Relaxed structures from a DFT study of an O vacancy near the interface of amorphous SiO2 on monolayer MoS2

They can include metastable forms and reference structures, such as a clean host or a free molecule. Learned potentials proposed many of the starting structures, and made any amorphous part.

A periodic cell (H16Mo32O171S64Si82, charge +1, net moment 1 μB), relaxed in HSE06+D3(BJ):
365
Lattice="12.6898 10.9897 0 -12.6898 10.9897 0 0 0 22.2049" pbc="T T T"
S -0.849 2.863 1.521
S 2.317 2.866 1.525
S -5.608 5.607 1.529
S -2.428 5.607 1.531
S 0.734 5.611 1.526
S 3.903 5.6 1.521
S -7.198 8.358 1.535
S -4.021 8.364 1.528
S -0.861 8.353 1.529
S 2.324 8.351 1.546
S 5.494 8.352 1.511
S 8.676 8.36 1.517
S -11.956 11.103 1.532
S -8.789 11.106 1.53
S -5.617 11.105 1.527
S -2.441 11.1 1.523
S 0.724 11.106 1.516
S 3.9 11.111 1.502
S 7.079 11.107 1.507
S 10.256 11.099 1.517
S -7.196 13.85 1.525
S -4.023 13.848 1.523
S -0.854 13.856 1.517
S 2.314 13.866 1.514
S 5.498 13.86 1.512
S 8.672 13.851 1.517
S -5.609 16.587 1.524
S -2.428 16.596 1.53
S 0.736 16.609 1.531
S 3.904 16.603 1.531
S -0.856 19.342 1.536
S 2.332 19.347 1.573
Mo 7.09 7.438 3.044
Mo 5.488 10.196 3.039
Mo 8.66 10.185 3.048
Mo 3.905 12.943 3.039
Mo 7.081 12.936 3.05
Mo 0.734 1.947 3.063
Mo -4.018 4.687 3.06
Mo -0.85 4.695 3.062
Mo 2.32 4.694 3.066
Mo -5.602 7.441 3.06
Mo -2.442 7.44 3.065
Mo 0.727 7.439 3.065
Mo 3.91 7.431 3.054
Mo -10.371 10.2 3.079
Mo -7.202 10.196 3.069
Mo -4.031 10.186 3.063
Mo -0.853 10.187 3.062
Mo 2.318 10.2 3.05
Mo -8.784 12.941 3.061
Mo -5.61 12.936 3.064
Mo -2.438 12.935 3.058
Mo 0.735 12.937 3.052
Mo 10.252 12.932 3.056
Mo -7.2 15.68 3.06
Mo -4.019 15.677 3.06
Mo -0.85 15.686 3.061
Mo 2.32 15.686 3.067
Mo 5.492 15.681 3.06
Mo -2.442 18.429 3.065
Mo 0.728 18.43 3.078
Mo 3.913 18.422 3.079
Mo -0.854 21.176 3.065
S -0.852 2.867 4.583
S 2.32 2.863 4.602
S -5.605 5.604 4.595
S -2.44 5.604 4.598
S 0.73 5.611 4.605
S 3.909 5.608 4.6
S -7.184 8.352 4.593
S -4.027 8.355 4.6
S -0.855 8.357 4.603
S 2.324 8.364 4.59
S 5.502 8.353 4.561
S 8.657 8.357 4.591
S -11.964 11.112 4.61
S -8.786 11.124 4.603
S -5.612 11.108 4.604
S -2.448 11.099 4.586
S 0.738 11.109 4.594
S 3.902 11.124 4.569
S 7.072 11.104 4.583
S 10.234 11.094 4.58
S -4.02 13.849 4.6
S 2.324 13.846 4.59
S 5.492 13.845 4.588
S 8.667 13.844 4.595
S -7.197 13.853 4.601
S -0.845 13.857 4.579
S -5.606 16.6 4.59
S -2.44 16.594 4.598
S 0.73 16.595 4.61
S 3.911 16.588 4.608
S -0.862 19.347 4.609
S 2.321 19.35 4.614
H 4.867 9.093 6.55
H -7.763 9.037 6.739
O 11.026 12.399 7.122
H -0.82 6.682 7.188
O 4.66 9.785 7.187
H -2.051 11.756 7.215
O -1.218 12.225 7.156
H -0.784 17.563 7.213
O -8.035 9.736 7.34
H 10.861 11.507 7.432
O -1.717 3.968 7.703
H -2.487 8.254 7.692
O -3.059 9.036 7.704
O -1.601 14.852 7.716
H -2.407 19.268 7.719
O -1.582 6.645 7.77
O 9.744 9.081 7.775
O -1.534 17.534 7.811
O 0.597 2.687 7.922
O 7.204 9.711 8.016
O 0.786 13.664 8.01
Si -1.033 2.551 8.057
O -5.468 9.918 8.067
Si -0.843 13.475 8.088
Si 5.666 10.002 8.412
Si -7.007 10.213 8.48
Si -1.808 5.285 8.638
Si 8.462 9.002 8.75
Si -1.748 16.161 8.666
Si -4.278 9.057 8.751
O -7.313 11.775 8.77
O 5.436 11.519 8.936
O -9.634 13.059 8.854
O 3.208 12.984 9.04
Si 1.514 2.296 9.207
O -3.299 5.381 9.244
O 8.128 7.487 9.174
O -4.759 7.565 9.171
Si 1.649 13.236 9.318
O -3.236 16.226 9.272
O -6.003 5.316 9.508
Si -8.176 12.883 9.547
O -7.42 14.289 9.492
O -5.924 16.293 9.51
O -1.314 2.211 9.638
O 5.314 8.994 9.63
O 5.561 14.037 9.557
Si 4.67 12.71 9.659
O -1.196 13.148 9.659
O 0.897 0.886 9.778
O -0.657 5.148 9.762
Si -4.628 6.108 9.812
O -7.203 9.384 9.85
O -0.605 16.016 9.799
Si -4.532 17.022 9.833
O 1.01 11.824 9.857
O -3.862 9.77 10.134
O 8.721 9.813 10.123
O 4.115 16.132 10.227
O 4.268 5.612 10.31
Si 5.566 15.466 10.287
Si -7.142 15.629 10.328
O 1.311 3.446 10.355
O 1.709 6.029 10.435
O 11.187 10.71 10.429
O 1.705 17 10.445
Si -0.566 1.037 10.47
O -1.428 10.693 10.546
Si -0.471 11.986 10.524
O 1.426 14.39 10.455
Si 0.618 4.869 10.704
Si 0.667 15.798 10.749
O 3.714 18.646 10.674
O 3.35 7.953 11.042
Si -8.173 8.978 11.047
Si 4.501 9.071 11.015
Si 3.19 17.187 11.024
Si 3.118 6.363 11.135
Si -2.959 10.653 11.094
Si 9.691 10.66 11.051
O 9.128 12.192 11.145
O -8.329 12.552 11.123
O -3.551 12.172 11.154
O -9.259 10.142 11.317
O 4.555 12.428 11.268
O -4.556 6.018 11.432
O -4.475 16.994 11.453
O 5.794 15.31 11.912
O -6.863 15.376 11.908
O -0.277 1.429 12.015
O -2.102 6.021 12.005
O -2.037 16.896 12.03
O -0.139 12.422 12.057
O -3.464 3.645 12.192
O 5.596 8.846 12.213
Si -8.973 11.499 12.154
O -3.457 14.593 12.214
O 0.199 5.015 12.282
O 0.28 15.942 12.331
Si -3.484 5.275 12.369
O -7.248 8.763 12.366
Si -4.063 13.103 12.379
Si 8.708 13.118 12.391
O -5.683 13.163 12.379
Si -3.448 16.208 12.407
O 7.071 13.143 12.47
O 0.756 21.033 12.536
O -2.985 10.044 12.597
O 1.004 10.088 12.584
O 9.704 10.05 12.557
O 3.208 16.939 12.636
O 3.084 5.947 12.709
O -0.085 7.635 12.743
O -10.353 12.121 12.706
Si 4.04 12.127 12.731
O 2.466 12.272 12.823
O -0.106 18.56 12.764
Si -0.766 6.172 12.902
Si -11.874 11.627 12.907
Si -0.721 17.078 12.936
Si 0.958 11.667 12.961
Si -6.605 14.298 13.071
Si 6.133 14.281 13.064
O -7.941 11.077 13.332
Si 0.776 8.767 13.501
Si 5.859 9.736 13.531
O -5.415 10.332 13.537
O 4.721 10.915 13.492
Si 0.737 19.726 13.478
Si -6.934 9.825 13.553
O 7.31 10.408 13.573
O -3.64 12.296 13.737
O 9.149 12.307 13.736
O 4.69 13.483 13.68
O -7.985 13.774 13.744
O 2.254 19.173 13.696
Si -3.865 10.681 13.811
Si 8.889 10.689 13.81
O -3.787 5.533 13.923
O 2.238 8.171 13.858
O -3.711 16.517 13.959
Si 2.842 17.7 14.017
Si 2.77 6.664 14.122
O -5.758 14.888 14.329
O 0.39 0.836 14.441
O -1.267 6.045 14.443
O 6.744 14.925 14.387
O 0.53 11.86 14.491
O -1.187 16.957 14.485
O 5.676 8.849 14.841
O 0.035 9.289 14.855
O 1.685 16.927 14.877
O 4.19 17.791 14.915
O 0.12 20.218 14.905
O 1.593 5.933 14.979
O 4.144 6.708 14.988
O -7.181 9.1 14.963
Si -2.769 6.049 15.067
Si -2.69 17.004 15.103
O -3.375 10.077 15.204
O 9.374 10.057 15.191
O 2.919 14.778 15.159
O 2.85 3.796 15.287
Si 4.068 13.714 15.316
Si -8.556 13.845 15.262
O -3.39 7.466 15.512
O -3.284 18.444 15.527
Si 0.251 10.711 15.594
Si 0.342 21.675 15.587
O 3.527 12.28 15.746
Si 4.881 7.861 15.836
O -8.994 12.393 15.798
Si -7.848 7.941 15.858
Si -5.855 14.675 15.931
Si 6.797 14.61 15.984
Si 1.874 15.742 15.959
Si 1.827 4.753 16.067
O -7.427 14.468 16.248
O -2.758 5.012 16.302
Si -3.453 8.884 16.278
Si 9.267 8.868 16.28
O 7.687 13.311 16.35
O 5.238 14.237 16.268
O -10.934 10.685 16.351
O -0.99 11.202 16.444
O -5.047 13.345 16.411
O 0.592 14.842 16.404
O -2.659 15.995 16.361
O 0.54 3.872 16.542
O 1.571 10.643 16.524
O 3.774 8.733 16.629
O 11.88 11.115 16.586
O -5.314 4.856 16.838
O -9.006 8.612 16.761
O -5.223 15.909 16.774
O 5.944 7.319 16.941
O -6.72 7.371 16.887
Si 2.641 11.735 17.013
Si -9.934 11.792 16.959
O -4.818 9.11 17.136
O 7.855 9.077 17.073
O -2.155 8.88 17.221
O 2.527 16.307 17.327
O -2.188 19.901 17.293
O 2.463 5.381 17.422
Si -3.809 4.88 17.522
O 9.683 12.06 17.535
Si -3.772 15.889 17.531
O -3.096 12.072 17.644
O 1.921 1.96 17.705
O 1.919 12.992 17.701
Si -1.535 11.785 17.841
Si 8.447 13.039 17.783
Si -4.318 13.089 17.847
Si 0.63 13.988 17.812
Si 0.663 2.967 17.908
Si 11.222 11.762 17.897
Si 6.697 8.349 17.964
Si -6.001 8.363 17.974
O -9.002 11.013 18.014
O 3.634 11.002 18.033
Si 3.894 9.4 18.102
O -0.695 13.143 18.147
Si -8.819 9.413 18.159
O -0.669 2.134 18.258
O -3.671 3.477 18.301
O -3.691 14.503 18.348
O -3.514 6.093 18.505
O 5.472 9.279 18.534
O -3.493 17.115 18.511
O -7.236 9.254 18.571
O -0.006 8.445 18.674
Si -1.513 9.037 18.694
O -0.016 19.486 18.711
H 6.948 11.666 18.778
H -5.934 11.835 18.797
Si -1.535 20.045 18.761
O 7.405 12.5 18.887
Si 2.126 16.18 18.915
Si 2.129 5.194 19.014
O 2.749 8.738 19.016
O -1.386 10.641 18.985
O -5.361 12.583 18.967
O 0.967 15.031 18.995
O 1.043 3.978 19.112
O -9.971 8.869 19.143
O 11.245 10.654 19.084
O -5.263 7.759 19.274
O 7.443 7.795 19.278
O 1.555 17.558 19.467
O 1.5 6.536 19.62
Si 1.328 8.137 19.561
Si 1.318 19.146 19.581
H 3.973 4.101 19.665
Si -3.783 7.193 19.663
O -2.562 8.27 19.674
Si -3.783 18.184 19.685
O -2.558 19.254 19.745
H 3.781 14.924 19.767
O 3.421 15.809 19.801
O 3.471 4.892 19.856
O 0.994 8.792 20.988
O -3.822 6.551 21.13
O -3.862 17.517 21.139
O 0.931 19.623 21.063
H -4.626 6.136 21.449
H -4.671 17.091 21.43
H 1.619 8.684 21.712
H 1.591 19.564 21.762

A periodic cell (H16Mo32O171S64Si82), relaxed in HSE06+D3(BJ):
365
Lattice="12.6898 10.9897 0 -12.6898 10.9897 0 0 0 22.2049" pbc="T T T"
S -0.791 2.83 1.533
S 2.376 2.836 1.534
S -5.549 5.571 1.544
S -2.372 5.574 1.543
S 0.794 5.581 1.54
S 3.963 5.572 1.537
S -7.137 8.322 1.545
S -3.961 8.329 1.541
S -0.8 8.319 1.547
S 5.552 8.323 1.531
S 8.733 8.33 1.528
S -11.896 11.072 1.538
S -8.728 11.073 1.535
S -5.555 11.07 1.536
S -2.378 11.064 1.534
S 0.792 11.071 1.541
S 3.961 11.075 1.533
S 7.135 11.074 1.53
S 10.313 11.066 1.528
S -7.135 13.818 1.533
S -3.96 13.812 1.532
S -0.789 13.818 1.531
S 2.379 13.826 1.536
S 5.556 13.822 1.536
S 8.728 13.816 1.534
S -5.551 16.554 1.534
S -2.369 16.562 1.534
S 0.8 16.571 1.539
S 3.967 16.564 1.545
S -0.795 19.307 1.54
S 2.387 8.323 1.569
S 2.392 19.311 1.575
Mo 0.794 1.914 3.072
Mo -3.958 4.654 3.075
Mo -0.791 4.662 3.074
Mo 2.38 4.662 3.079
Mo -5.542 7.407 3.073
Mo -2.383 7.406 3.08
Mo 0.788 7.406 3.083
Mo 3.972 7.398 3.076
Mo 7.151 7.404 3.057
Mo -10.311 10.166 3.083
Mo -7.141 10.162 3.076
Mo -3.97 10.152 3.073
Mo -0.794 10.153 3.078
Mo 2.38 10.165 3.082
Mo 5.55 10.161 3.068
Mo 8.72 10.151 3.063
Mo -8.724 12.908 3.067
Mo -5.549 12.902 3.072
Mo -2.377 12.899 3.07
Mo 0.796 12.904 3.073
Mo 3.967 12.907 3.068
Mo 7.141 12.902 3.072
Mo 10.312 12.898 3.069
Mo -7.139 15.647 3.072
Mo -3.958 15.643 3.068
Mo 5.552 15.647 3.079
Mo -0.789 15.653 3.069
Mo 2.381 15.651 3.082
Mo -2.381 18.395 3.07
Mo 0.789 18.395 3.083
Mo 3.973 18.389 3.087
Mo -0.793 21.142 3.071
S -0.791 2.832 4.595
S 2.381 2.827 4.611
S -5.544 5.572 4.612
S -2.38 5.571 4.612
S 0.79 5.574 4.619
S 3.97 5.571 4.615
S -7.126 8.321 4.604
S -3.968 8.323 4.613
S -0.797 8.323 4.619
S 2.384 8.325 4.614
S 5.57 8.314 4.583
S 8.721 8.32 4.601
S -11.903 11.077 4.616
S -8.727 11.092 4.606
S -5.553 11.075 4.612
S -2.389 11.064 4.598
S 0.791 11.077 4.618
S 3.968 11.087 4.605
S 7.138 11.069 4.607
S 10.3 11.058 4.59
S -7.136 13.817 4.609
S -3.959 13.815 4.61
S -0.788 13.828 4.591
S 2.382 13.816 4.613
S 5.555 13.814 4.613
S 8.731 13.811 4.612
S -5.543 16.564 4.601
S -2.38 16.562 4.603
S 0.788 16.564 4.619
S 3.97 16.558 4.622
S -0.8 19.312 4.614
S 2.38 19.317 4.619
H 4.862 8.819 6.679
H -7.808 9.019 6.762
O -1.518 12.4 7.106
O 10.967 12.411 7.127
H -0.831 17.74 7.245
H -0.775 6.736 7.276
O 4.534 9.509 7.261
O -8.06 9.758 7.321
H 10.743 11.543 7.468
H -1.909 11.605 7.472
O -1.724 3.988 7.687
H -2.491 8.27 7.71
O -3.045 9.067 7.726
O -1.671 14.99 7.685
H -2.545 19.289 7.727
O -1.584 6.665 7.786
O 9.584 9.089 7.763
O -1.608 17.666 7.803
O 0.568 2.662 7.881
O 0.665 13.752 7.909
Si -1.063 2.561 8.046
O -5.487 9.907 8.016
Si -0.963 13.584 8.04
O 7.068 9.733 8.066
Si 5.519 10.049 8.413
Si -7.014 10.234 8.448
Si -1.815 5.293 8.642
O 5.259 11.637 8.569
Si -4.301 9.065 8.735
O -7.297 11.806 8.72
Si -1.793 16.284 8.653
Si 8.334 9.031 8.781
O -9.664 12.987 8.799
O 3.122 13.146 8.858
O -4.762 7.566 9.141
Si 1.491 2.262 9.16
O -3.308 5.388 9.233
O 7.976 7.522 9.22
Si 1.57 13.326 9.195
O -3.27 16.332 9.28
O -6.011 5.323 9.511
Si 4.578 12.77 9.476
Si -8.207 12.877 9.506
O 5.534 14.058 9.503
O -7.536 14.326 9.463
O -5.941 16.247 9.511
O -1.327 2.237 9.63
O -1.261 13.238 9.616
O 0.856 0.867 9.745
O -0.649 5.137 9.745
O 0.939 11.893 9.706
Si -4.639 6.115 9.809
O 5.184 9.325 9.811
O -7.21 9.419 9.823
O -0.631 16.148 9.761
Si -4.598 17.053 9.857
O -3.937 9.801 10.12
O 8.667 9.827 10.143
O 1.329 3.427 10.295
O 4.274 5.701 10.301
Si 5.583 15.444 10.317
Si -7.198 15.643 10.317
O 4.118 16.1 10.273
O 1.702 6.014 10.426
O 11.14 10.733 10.394
O -1.498 10.754 10.376
Si -0.521 12.04 10.423
O 1.331 14.436 10.368
O 1.714 17.029 10.427
Si -0.597 1.045 10.454
O 3.753 18.623 10.639
Si 0.628 4.838 10.681
Si 0.636 15.86 10.707
O 3.25 8.018 10.994
Si -8.164 8.967 11.019
Si -2.987 10.693 11.028
O 4.432 12.323 11.018
Si 3.199 17.179 11.027
Si 3.096 6.423 11.118
Si 9.656 10.678 11.051
O -3.587 12.206 11.123
O -8.336 12.519 11.077
Si 4.361 9.168 11.183
O 9.085 12.2 11.152
O -9.269 10.11 11.309
O -4.539 6.067 11.425
O -4.538 17.002 11.476
O 5.897 15.31 11.907
O -6.939 15.354 11.891
O -0.278 1.435 11.993
O -2.1 5.895 12.008
O -0.188 12.381 11.968
O -2.087 16.929 12.032
Si 3.84 11.25 12.075
Si -8.973 11.476 12.125
O -3.561 3.629 12.206
O -3.483 14.613 12.211
O 0.221 4.924 12.264
O 5.467 8.748 12.331
O -7.222 8.758 12.324
O 0.239 15.98 12.288
Si -3.533 5.25 12.378
Si -4.08 13.119 12.368
Si 8.599 13.101 12.405
O -5.7 13.175 12.383
Si -3.489 16.227 12.416
O 0.721 9.953 12.49
O -2.944 10.084 12.533
O 2.426 11.891 12.536
O 6.981 13.089 12.471
O 0.731 21.041 12.524
O 9.739 10.062 12.551
O 3.171 16.972 12.64
O 3.088 6.01 12.693
O -10.349 12.108 12.674
O -0.138 7.511 12.808
Si 0.888 11.535 12.829
O -0.148 18.583 12.777
Si -0.777 6.033 12.917
Si -11.876 11.633 12.886
Si -0.758 17.098 12.926
Si -6.644 14.297 13.062
Si 6.071 14.256 13.112
O -7.922 11.067 13.293
O 4.822 11.034 13.371
Si 0.668 8.706 13.512
Si -6.904 9.821 13.507
O -5.384 10.327 13.477
O 7.344 10.274 13.543
Si 0.707 19.745 13.482
Si 5.826 9.766 13.551
O -3.637 12.3 13.711
O 9.087 12.288 13.739
O -8.009 13.743 13.74
O 4.666 13.752 13.735
O 2.223 19.198 13.701
O 2.182 8.209 13.834
Si -3.835 10.679 13.761
Si 8.885 10.666 13.801
O -3.809 5.57 13.924
O -3.745 16.52 13.97
Si 2.807 17.719 14.024
Si 2.765 6.721 14.108
O -5.812 14.92 14.313
O 0.413 0.862 14.424
O 0.541 11.805 14.372
O 6.885 14.86 14.385
O -1.263 5.872 14.456
O -1.216 16.946 14.476
O 5.593 9.005 14.942
O -7.137 9.096 14.918
O 0.005 9.272 14.889
O 1.645 16.97 14.892
O 4.168 17.819 14.903
O 0.091 20.256 14.903
O 1.606 5.954 14.964
O 4.138 6.788 14.971
Si -2.763 5.985 15.076
O -3.343 10.045 15.14
Si -2.712 17.004 15.107
O 9.4 10.058 15.187
Si 4.078 13.794 15.247
O 2.833 3.792 15.264
Si -8.584 13.826 15.255
O 2.861 14.817 15.267
O -3.293 7.439 15.528
Si 0.277 10.73 15.55
O -3.292 18.446 15.534
Si -12.384 10.726 15.581
O 3.55 12.355 15.74
Si -7.841 7.964 15.822
O -9.033 12.38 15.799
Si 4.844 7.927 15.868
Si -5.888 14.688 15.914
Si 1.827 4.767 16.045
Si 6.782 14.611 15.982
Si 1.831 15.8 16
Si -3.407 8.875 16.243
O -7.454 14.449 16.243
O -2.778 4.957 16.316
Si 9.282 8.878 16.277
O 5.216 14.331 16.278
O -11.001 10.716 16.402
O -0.938 11.28 16.415
O 7.635 13.302 16.441
O -5.059 13.361 16.37
O -2.693 15.996 16.365
O 0.535 3.896 16.53
O 1.605 10.684 16.46
O 11.817 11.185 16.538
O 0.535 14.921 16.461
O -8.986 8.684 16.705
O 3.703 8.699 16.713
O -5.264 15.918 16.767
O -5.321 4.862 16.851
O -6.727 7.389 16.864
O 5.936 7.369 16.943
Si -9.969 11.808 16.98
Si 2.657 11.799 16.964
O -4.786 9.096 17.086
O 7.88 9.097 17.085
O -2.119 8.936 17.197
O -2.153 19.898 17.272
O 2.478 5.383 17.399
O 2.438 16.438 17.364
Si -3.832 4.873 17.538
Si -3.813 15.895 17.528
O -3.085 12.099 17.574
O 9.655 12.084 17.61
O 1.923 2.006 17.721
O 1.876 13.008 17.686
Si -1.522 11.833 17.807
Si -4.327 13.086 17.8
Si 0.617 14.026 17.836
Si 0.652 3.003 17.903
Si -5.984 8.381 17.932
Si 11.204 11.791 17.893
Si 8.404 13.054 17.857
Si 6.694 8.399 17.963
O -9.038 11.028 18.037
O 3.622 11.051 18.016
Si -8.805 9.429 18.131
Si 3.877 9.457 18.133
O -0.723 13.198 18.171
O -0.671 2.156 18.256
O -3.741 14.504 18.34
O -3.704 3.495 18.368
O -3.503 6.111 18.491
O -7.211 9.297 18.52
O 5.471 9.338 18.528
O -3.537 17.119 18.512
O 0.008 8.504 18.699
Si -1.503 9.088 18.679
H -5.926 11.78 18.712
O 0.002 19.473 18.729
Si -1.513 20.048 18.744
H 6.819 11.758 18.802
O -5.364 12.531 18.905
Si 2.13 5.224 18.989
O -1.39 10.692 18.96
O 7.401 12.495 18.99
O 0.981 15.045 19.037
Si 2.111 16.222 18.952
O 1.021 4.028 19.099
O -9.934 8.814 19.102
O 2.756 8.834 19.11
O 11.285 10.658 19.057
O -5.256 7.786 19.243
O 7.432 7.835 19.282
H 3.961 15.084 19.487
H 3.971 4.121 19.619
O 1.526 6.581 19.581
Si -3.774 7.223 19.632
Si 1.335 8.182 19.587
O -2.562 8.311 19.643
O 1.537 17.56 19.613
Si 1.341 19.16 19.603
Si -3.796 18.212 19.673
O -2.556 19.266 19.72
O 3.465 4.902 19.84
O 3.455 15.846 19.767
O 0.97 8.757 21.043
O -3.809 6.6 21.111
O -3.86 17.556 21.136
O 0.993 19.753 21.056
H -4.589 6.126 21.405
H -4.653 17.096 21.416
H 1.625 8.674 21.743
H 1.652 19.669 21.753
